First-principles data

- GaCuZr in F-43m, cubic: DFT-PBEsol density of states within about 0.4 eV of the Fermi energy 0.202 states/eV per atom
- lithium aluminum ditelluride (LiAlTe₂) in I-42d, tetragonal, Cd dopant on an Al site, 1 in 16: DFT (r2SCAN) length of lattice vector a 6.407 Å, lattice constant c 11.82 Å, average of the 4 shortest interatomic distances from the doping site 2.813 Å, volumetric strain based on volume per atom 0.530 %